Relaxed structures from a DFT study of a single Ru adatom at an A step (with a square microfacet), with Mn in every third site of its edge, of Ru(0001)

They can include metastable forms and reference structures, such as a clean host or a free molecule. Learned potentials proposed many of the starting structures, and made any amorphous part.

A clean slab (MnRu107, net moment 1.3 μB), relaxed in r2SCAN+rVV10 with the first 54 atoms held:
108
Lattice="8.0898 0 0 0 19.1606 0 0 0 24.5" pbc="T T F"
Ru 0 9.274 2
Ru 2.697 9.274 2
Ru 5.393 9.274 2
Ru 1.348 0.453 2.173
Ru 4.045 0.453 2.173
Ru 6.742 0.453 2.173
Ru 1.348 11.552 2.518
Ru 4.045 11.552 2.518
Ru 6.742 11.552 2.518
Ru 0 2.73 2.691
Ru 2.697 2.73 2.691
Ru 5.393 2.73 2.691
Ru 0 13.829 3.037
Ru 2.697 13.829 3.037
Ru 5.393 13.829 3.037
Ru 1.348 5.007 3.21
Ru 4.045 5.007 3.21
Ru 6.742 5.007 3.21
Ru 1.348 16.106 3.555
Ru 4.045 16.106 3.555
Ru 6.742 16.106 3.555
Ru 0 7.284 3.728
Ru 2.697 7.284 3.728
Ru 5.393 7.284 3.728
Ru 0 18.383 4.073
Ru 2.697 18.383 4.073
Ru 5.393 18.383 4.073
Ru 1.348 9.561 4.246
Ru 4.045 9.561 4.246
Ru 6.742 9.561 4.246
Ru 1.348 1.499 4.592
Ru 4.045 1.499 4.592
Ru 6.742 1.499 4.592
Ru 0 11.838 4.765
Ru 2.697 11.838 4.765
Ru 5.393 11.838 4.765
Ru 0 3.776 5.11
Ru 2.697 3.776 5.11
Ru 5.393 3.776 5.11
Ru 1.348 14.116 5.283
Ru 4.045 14.116 5.283
Ru 6.742 14.116 5.283
Ru 1.348 6.053 5.629
Ru 4.045 6.053 5.629
Ru 6.742 6.053 5.629
Ru 0 16.393 5.801
Ru 2.697 16.393 5.801
Ru 5.393 16.393 5.801
Ru 0 8.33 6.147
Ru 2.697 8.33 6.147
Ru 5.393 8.33 6.147
Ru 1.348 18.67 6.32
Ru 4.045 18.67 6.32
Ru 6.742 18.67 6.32
Ru 1.348 10.617 6.661
Ru 4.045 10.617 6.661
Ru 6.742 10.618 6.661
Ru 0 1.807 6.838
Ru 5.393 1.807 6.838
Ru 2.697 1.804 6.855
Ru 0 12.896 7.18
Ru 2.697 12.894 7.179
Ru 5.393 12.896 7.18
Ru 1.341 4.071 7.348
Ru 4.053 4.071 7.348
Ru 6.742 4.063 7.359
Ru 1.349 15.168 7.71
Ru 4.044 15.168 7.71
Ru 6.742 15.172 7.71
Ru 0 6.344 7.88
Ru 2.697 6.341 7.883
Ru 5.393 6.344 7.88
Ru 0.002 17.436 8.202
Ru 2.697 17.442 8.207
Ru 5.391 17.436 8.202
Ru 1.348 8.614 8.389
Ru 4.045 8.614 8.389
Ru 6.742 8.615 8.387
Ru 1.362 0.571 8.727
Ru 4.032 0.571 8.727
Ru 6.742 0.557 8.721
Ru 0.002 10.935 8.942
Ru 2.697 10.927 8.934
Ru 5.391 10.935 8.942
Ru 2.697 2.897 9.237
Ru 0.006 2.871 9.263
Ru 5.387 2.871 9.263
Ru 1.348 13.184 9.364
Ru 4.045 13.184 9.364
Ru 6.742 13.172 9.361
Ru 1.344 5.114 9.705
Ru 4.049 5.114 9.705
Ru 6.742 5.109 9.705
Ru 2.697 15.447 9.879
Ru 0.009 15.471 9.873
Ru 5.384 15.471 9.873
Ru 0.001 7.43 10.211
Ru 2.697 7.429 10.212
Ru 5.392 7.43 10.211
Ru 1.325 17.711 10.374
Ru 4.068 17.711 10.374
Ru 6.742 17.756 10.371
Ru 1.348 9.586 10.687
Ru 4.045 9.586 10.687
Ru 6.742 9.586 10.687
Ru 5.418 0.753 10.857
Ru 8.065 0.753 10.857
Mn 2.697 0.832 10.985

A clean slab (MnRu107, net moment 2.8 μB), relaxed in PBEsol with the first 54 atoms held:
108
Lattice="8.0733 0 0 0 19.1215 0 0 0 24.45" pbc="T T F"
Ru 0 9.256 1.996
Ru 2.691 9.256 1.996
Ru 5.382 9.256 1.996
Ru 1.346 0.452 2.168
Ru 4.037 0.452 2.168
Ru 6.728 0.452 2.168
Ru 1.346 11.528 2.513
Ru 4.037 11.528 2.513
Ru 6.728 11.528 2.513
Ru 0 2.725 2.686
Ru 2.691 2.725 2.686
Ru 5.382 2.725 2.686
Ru 0 13.8 3.03
Ru 2.691 13.8 3.03
Ru 5.382 13.8 3.03
Ru 1.346 4.997 3.203
Ru 4.037 4.997 3.203
Ru 6.728 4.997 3.203
Ru 1.346 16.073 3.548
Ru 4.037 16.073 3.548
Ru 6.728 16.073 3.548
Ru 0 7.269 3.72
Ru 2.691 7.269 3.72
Ru 5.382 7.269 3.72
Ru 0 18.345 4.065
Ru 2.691 18.345 4.065
Ru 5.382 18.345 4.065
Ru 1.346 9.542 4.238
Ru 4.037 9.542 4.238
Ru 6.728 9.542 4.238
Ru 1.346 1.496 4.582
Ru 4.037 1.496 4.582
Ru 6.728 1.496 4.582
Ru 0 11.814 4.755
Ru 2.691 11.814 4.755
Ru 5.382 11.814 4.755
Ru 0 3.769 5.1
Ru 2.691 3.769 5.1
Ru 5.382 3.769 5.1
Ru 1.346 14.087 5.272
Ru 4.037 14.087 5.272
Ru 6.728 14.087 5.272
Ru 1.346 6.041 5.617
Ru 4.037 6.041 5.617
Ru 6.728 6.041 5.617
Ru 0 16.359 5.79
Ru 2.691 16.359 5.79
Ru 5.382 16.359 5.79
Ru 0 8.313 6.135
Ru 2.691 8.313 6.135
Ru 5.382 8.313 6.135
Ru 1.346 18.632 6.307
Ru 4.037 18.632 6.307
Ru 6.728 18.632 6.307
Ru 1.345 10.595 6.648
Ru 4.037 10.595 6.648
Ru 6.728 10.595 6.648
Ru -0.001 1.803 6.824
Ru 2.691 1.798 6.838
Ru 5.383 1.803 6.824
Ru 0 12.868 7.167
Ru 2.691 12.866 7.167
Ru 5.382 12.868 7.167
Ru 1.339 4.059 7.337
Ru 4.043 4.059 7.337
Ru 6.728 4.055 7.346
Ru 1.346 15.136 7.695
Ru 4.036 15.136 7.695
Ru 6.728 15.139 7.696
Ru 0 6.327 7.866
Ru 2.691 6.325 7.867
Ru 5.382 6.327 7.866
Ru 0.002 17.4 8.187
Ru 2.691 17.406 8.188
Ru 5.38 17.4 8.187
Ru 1.345 8.595 8.372
Ru 4.037 8.595 8.372
Ru 6.728 8.596 8.372
Ru 1.355 0.569 8.714
Ru 4.027 0.569 8.714
Ru 6.728 0.554 8.707
Ru 0.001 10.909 8.923
Ru 2.691 10.903 8.918
Ru 5.381 10.909 8.923
Ru 2.691 2.877 9.235
Ru 0.004 2.86 9.251
Ru 5.378 2.86 9.251
Ru 1.346 13.161 9.35
Ru 4.036 13.161 9.35
Ru 6.728 13.152 9.348
Ru 1.343 5.101 9.688
Ru 4.039 5.101 9.688
Ru 6.728 5.1 9.689
Ru 0.007 15.433 9.854
Ru 2.691 15.416 9.859
Ru 5.375 15.433 9.854
Ru 0.001 7.408 10.191
Ru 2.691 7.407 10.192
Ru 5.382 7.408 10.191
Ru 1.331 17.691 10.355
Ru 4.051 17.691 10.355
Ru 6.728 17.719 10.352
Ru 1.346 9.562 10.666
Ru 4.036 9.562 10.666
Ru 6.728 9.562 10.666
Ru 5.397 0.743 10.83
Ru 8.058 0.743 10.83
Mn 2.691 0.793 10.828

A clean slab (MnRu107, net moment 3 μB), relaxed in RPBE with the first 54 atoms held:
108
Lattice="8.2032 0 0 0 19.4292 0 0 0 24.8435" pbc="T T F"
Ru 0 9.405 2.028
Ru 2.734 9.405 2.028
Ru 5.469 9.405 2.028
Ru 1.367 0.46 2.203
Ru 4.102 0.46 2.203
Ru 6.836 0.46 2.203
Ru 1.367 11.714 2.554
Ru 4.102 11.714 2.554
Ru 6.836 11.714 2.554
Ru 0 2.769 2.729
Ru 2.734 2.769 2.729
Ru 5.469 2.769 2.729
Ru 0 14.023 3.079
Ru 2.734 14.023 3.079
Ru 5.469 14.023 3.079
Ru 1.367 5.077 3.255
Ru 4.102 5.077 3.255
Ru 6.836 5.077 3.255
Ru 1.367 16.331 3.605
Ru 4.102 16.331 3.605
Ru 6.836 16.331 3.605
Ru 0 7.386 3.78
Ru 2.734 7.386 3.78
Ru 5.469 7.386 3.78
Ru 0 18.64 4.131
Ru 2.734 18.64 4.131
Ru 5.469 18.64 4.131
Ru 1.367 9.695 4.306
Ru 4.102 9.695 4.306
Ru 6.836 9.695 4.306
Ru 1.367 1.52 4.656
Ru 4.102 1.52 4.656
Ru 6.836 1.52 4.656
Ru 0 12.005 4.832
Ru 2.734 12.005 4.832
Ru 5.469 12.005 4.832
Ru 0 3.829 5.182
Ru 2.734 3.829 5.182
Ru 5.469 3.829 5.182
Ru 1.367 14.313 5.357
Ru 4.102 14.313 5.357
Ru 6.836 14.313 5.357
Ru 1.367 6.138 5.707
Ru 4.102 6.138 5.707
Ru 6.836 6.138 5.707
Ru 0 16.622 5.883
Ru 2.734 16.622 5.883
Ru 5.469 16.622 5.883
Ru 0 8.447 6.233
Ru 2.734 8.447 6.233
Ru 5.469 8.447 6.233
Ru 1.367 18.931 6.408
Ru 4.102 18.931 6.408
Ru 6.836 18.931 6.408
Ru 1.367 10.766 6.752
Ru 4.102 10.766 6.752
Ru 6.836 10.767 6.752
Ru 0 1.832 6.932
Ru 2.734 1.826 6.949
Ru 5.469 1.832 6.932
Ru 0 13.076 7.281
Ru 2.734 13.073 7.28
Ru 5.468 13.076 7.281
Ru 1.359 4.127 7.451
Ru 4.109 4.127 7.451
Ru 6.836 4.12 7.463
Ru 1.368 15.381 7.817
Ru 4.101 15.381 7.817
Ru 6.836 15.385 7.819
Ru 0 6.431 7.991
Ru 2.734 6.428 7.993
Ru 5.469 6.431 7.991
Ru 0.003 17.68 8.316
Ru 2.734 17.688 8.32
Ru 5.466 17.68 8.316
Ru 1.367 8.734 8.506
Ru 4.102 8.734 8.506
Ru 6.836 8.735 8.506
Ru 6.836 0.564 8.845
Ru 1.378 0.581 8.853
Ru 4.091 0.581 8.853
Ru 0.002 11.086 9.064
Ru 2.734 11.079 9.057
Ru 5.467 11.086 9.064
Ru 0.006 2.907 9.389
Ru 2.734 2.933 9.367
Ru 5.462 2.907 9.389
Ru 1.367 13.372 9.491
Ru 4.101 13.372 9.491
Ru 6.836 13.36 9.488
Ru 1.363 5.184 9.837
Ru 4.106 5.184 9.837
Ru 6.836 5.182 9.838
Ru 0.009 15.686 10.008
Ru 2.734 15.665 10.013
Ru 5.459 15.686 10.008
Ru 0.001 7.532 10.351
Ru 2.734 7.531 10.352
Ru 5.468 7.532 10.351
Ru 1.346 17.967 10.516
Ru 4.123 17.967 10.516
Ru 6.836 18.006 10.511
Ru 1.368 9.717 10.836
Ru 4.101 9.717 10.836
Ru 6.836 9.717 10.836
Ru 5.492 0.751 11.008
Ru 8.18 0.751 11.008
Mn 2.734 0.833 11.075
